First-principles data

monoclinic (P21/c) Hf0.75Zr0.25O2 with uncompensated vacancies on 3.12% of the O sites, stress-free, one quasi-random Hf24Zr8O62 cell; HSE06 on r2SCAN+rVV10 geometries (remark: not checked against measurements); energy above the polar orthorhombic phase (Pca2_1) -57.2 meV per formula unit
EtOH adsorbed on amorphous SiO2 with 4.1 Si-CH3 per nm², coverage 0.69 per nm², intact; r2SCAN+rVV10 (remark: one small patch, and a learned potential made the glass); surface deformation energy 0.02 eV; deformation energy of the adsorbate 0.01 eV; interaction energy between the deformed adsorbate and the deformed surface -0.53 eV; adsorption energy contribution from nonlocal vdW correlation -0.29 eV
bare (010) surface of α-MoO3, ligand transfer O* + BF3 → O-BF2* + F*, which hands F to a top Mo atom (originally bonded to 6 O), surface unit cell of 1.29 nm²; r2SCAN+rVV10 (remark: not checked against measurements; a structure isn't fully relaxed; no saddle was found; the slab may be too thin); intrinsic barrier from the adsorbed state 0.79 eV; overall barrier (largest rise from any state to a later one) 0.79 eV
CH3CH2C(O)CCHC(ads) → CH3CHC(O)CCHC(ads) + H(ads) on the Mo(110) surface; rev-vdW-DF2; stretched C-H bond length in the TS geometry (bond breaking) 1.45 Å; abs(ν_imag) at the TS, rigid slab 814 cm-1; net Bader charge of the adsorbate at the transition state -2.13 e; ΔE_ZPE‡ for the forward reaction -0.14 eV
one Ru adatom on pristine θ-TaN(0001) with Ta termination; rev-vdW-DF2; closest Ta separation at the diffusion saddle point (lowest-barrier hop) 2.41 Å; Δz from the clean surface's topmost atom, at the saddle point of the hop with the lowest activation energy 1.85 Å; Bader charge at the transition state of the lowest-barrier hop -0.86 e; abs(μ_spin) on the adatom (Hirshfeld, easiest-hop saddle) 0.00 μB
bare W(110), reaction Hf(NMe2)4 → C8H23HfN4* + H* (by C-H scission; Hf(NMe2)4 = tetrakis(dimethylamido)hafnium) at a full inhibitor layer of HCOOH (bound by HCOOH → CHO2* + ½ H2; 7.4 per nm²), less one molecule per cell,, 1.48 nm² cell; r2SCAN+rVV10; QTAIM charge of the reacting W atom at the transition state 0.20 e; QTAIM charge of the reacting C atom at the transition state 0.51 e; QTAIM charge of the reacting H atom at the transition state -0.34 e
an extra Ru atom in amorphous La2O3, charge +3, Fermi level at mid-gap, mean over cells' lowest sites; r2SCAN+rVV10 on r2SCAN geometries (remark: not checked against measurements; a learned potential made the glass; the glass settled further in some cells); E_sol (ref. bulk Ru) 0.91 eV; E_sol vs. isolated Ru atom -5.76 eV
aqueous cleavage of the B-O bond of [B(OH)F2-OSiH3]⁻ (a cluster model of borosilicate glass) by water, 3 further explicit waters, in pure water, dissociative path; PBE0-D3(BJ)/SMD//B3LYP-D4 (remark: this method missed its lab check; no saddle was found, so a constrained structure stands in for it); Gibbs energy of the first transition state relative to the separated reactants (B-O breaks, 25 °C) 97.8 kJ/mol
an isolated pair of neutral Mn and Tc atoms, lowest electronic state found, spin-unrestricted; scalar-relativistic r2SCAN (remark: spin-contaminated, so the true ground state's may differ); net number of unpaired electrons at 1.8 Å 2; net number of unpaired electrons at 2 Å 2
amorphous In-Ga-Zn oxide (In:Ga:Zn = 1:4:1), Ga atom (bonded to 4 O; 2.54 Å from the defect) at an O vacancy (charge +2; the missing O was bonded to 1 In and 2 Ga; nearest metals Ga at 2.1 Å, Ga at 2.3 Å, Ga at 2.5 Å, In at 2.9 Å and Ga at 2.9 Å); LAK on r2SCAN geometries (remark: such values missed their lab check; a learned potential made the glass; the sign means little, as η is near 1); nuclear quadrupole coupling constant C_Q of ⁷¹Ga -7.0 MHz
otherwise clean Ge(001)-(2×1) surface, reaction BCl2* → BCl* + Cl* (decomposition of an adsorbed fragment; the group's Cl moves to a surface Ge atom that is two bonds from its site, and its B atom bonds to a surface Ge atom that is two bonds from its site) at the two atoms of one dimer (Ge-BCl2 and Ge-Cl), surface cell area 2.56 nm²; rev-vdW-DF2//r2SCAN+rVV10 (remark: r2SCAN+rVV10 missed its lab check on barriers); barrier height 1.19 eV; reverse reaction barrier 0.58 eV
threefold-coordinated Si atom bonded to two Si and one O, close to the HfO2/Si(001) interface, 0.4 Å into the Si from interface 1, the upper (001) face of Si against HfO2, total charge 0, reaction: Si• + HF → Si-F + H; HISS (remark: one path at one site in one model; the released atom ends up bonded, not free; an end point may not be fully relaxed; the path dips below its start; the reactants have a lower arrangement; not checked against measurements); relative energy of the initial state (zero: separated neutral dangling bond and HF gas molecule) 0.11 eV
CH2C(CH2)NH on Al-terminated θ-CuAl2(001); r2SCAN+rVV10//rev-vdW-DF2 (remark: the same calculation in rev-vdW-DF2 missed its lab check; the surface itself rearranges); formation energy E_f with respect to gaseous CH4, NH3 and H2 1.79 eV
a-InZnO (In:Zn = 1:5), O atom (bonded to 1 In and 3 Zn; 2.93 Å from the defect) at interstitial H (charge -1; as a hydroxyl; nearest metals Zn at 2.3 Å, Zn at 2.4 Å, Zn at 2.4 Å, Zn at 2.5 Å and In at 2.8 Å); r2SCAN (remark: not checked against measurements; a learned potential made the glass; it may ionize in a larger cell; metals trap two of the electrons, and in HSE06 such forms are almost never as stable as charge +1; without the cell's charged background, about 0.2 eV higher per unit of positive charge; with the core hole its sign may differ); initial-state ΔBE(O 1s) vs. the O mean in the defect-free film -0.03 eV; initial-state contribution to the O 1s binding energy shift, referenced to the same atom with no defect present -0.23 eV
an isolated pair of neutral N and Nb atoms, lowest electronic state found, spin-unrestricted; scalar-relativistic ωB97M-V (remark: unlike r2SCAN's); net number of unpaired electrons at 0.5 Å 0.00; net number of unpaired electrons at 0.8 Å 2; net number of unpaired electrons at 0.9 Å 2; net number of unpaired electrons at 1 Å 2
F-passivated 2×1 Si(100) surface with each dimer atom capped by a single F, one impact of a neutral 25 eV Ar atom, incident along the normal, aimed at a point 0.1 Å from the highest Si atom, on a line that passes 0.59 Å from F 1.5 Å above the top and 0.10 Å from Si at the top, slab at 0 K; r2SCAN molecular dynamics (remark: one trajectory, not a mean); kinetic energy of the remaining atoms at the end of the simulation (451 fs) 5.82 eV; rise in the system's potential energy when the run ends at 451 fs 9.57 eV; total energy absorbed by the damping that represents the bulk at the final time of 451 fs 9.04 eV